According to PBEsol, a (100)-oriented surface of Ta₅MoC₆ (C2/m, No. 12) (9.4 Å thick) has a WF of 4.31 eV. According to r²SCAN+D3(BJ), a nanosheet of bismuth tribromide (C2/m, No. 12) (2-layer stack) has a valence band maximum below the vacuum level of 7.38 eV. At the PET-OMAD-S (machine-learned potential) level, TaNbN₂ (Imm2, No. 44) shows a ΔHf of -1.36 eV/atom. At the SevenNet-0 (machine-learned potential) level, SiSbAsO₇ (P6₃, No. 173) (remark: doubtful: the cell and its end members may not have kept one structure) shows an alloy formation enthalpy from the P63/m parent compounds SiSb₂O₇ and SiAs₂O₇ of 8.666 meV atom⁻¹. At the r²SCAN+rVV10 level, a V(Se)⁰ center (next to 3 Nb) in NbWSe₄ (P-6m2, No. 187) (24 atoms/cell) shows an average outward breathing displacement of the defect's nearest neighbours of 0.183 Å and a largest host-atom relaxation distance of 0.351 Å. At the PBE level, a (100)-oriented surface of Sc₂InN₃ (C2/m, No. 12) (9.6 Å thick) shows a WF of 4.07 eV. According to PBEsol, a (11-20)-oriented surface of AuGaTe₂ (P3m1, No. 156) (4.4 Å thick) has a valence band maximum below the vacuum level of 5.22 eV. At the SevenNet-l3i5 (machine-learned potential) level, a P(Te) center in SnGeSeTe (R3m, No. 160) (1 out of 7) shows a substitution energy of 0.51 eV. According to PBE+D3(BJ), a Teᵢ⁰ center in BiSb₃Se₃Te₃ (Cm, No. 8) (30 atoms/cell) has a largest host-atom relaxation distance of 1.458 Å. At the LDA level, a nanosheet of 3R-niobium disulphide (R3m, No. 160) (1-layer) shows a WF of 6.32 eV. According to PBE, a Si(Hf)⁰ center (site 2 of 2) in Hf₂GeSiO₈ (I-4, No. 82) (24 atoms/cell) has an average outward breathing displacement of the defect's nearest neighbours of -0.039 Å and a largest host-atom relaxation distance of 0.355 Å. According to LDA, Mg₃Cd₂ZnSe₆ (Cm, No. 8) has a Hill-averaged shear modulus GH of 15.51 GPa, a Hill-averaged Young's modulus of 42.76 GPa and a ν (Hill average) of 0.378. According to PBEsol, AlInGaPSb2 (C2221) has a bulk modulus of 57 GPa. According to RPBE, KNa₃Se₂ (P-4m2, No. 115) (remark: doubtful: it includes the strain energy of another functional's geometry) has an alloy formation enthalpy from the Fm-3m parent compounds K₂Se and Na₂Se of 36.30 meV atom⁻¹. According to PBE, a (010)-oriented surface of molybdenum diphosphide (Cmc2₁, No. 36) (16.7 Å thick) (remark: doubtful: it includes the strain energy of another functional's geometry) has a surface energy γ of 1.28 J m-2. At the PBE+D3(BJ) level, ZrSn2S6 (C2/m) shows a volume of 22.4 Å3/atom.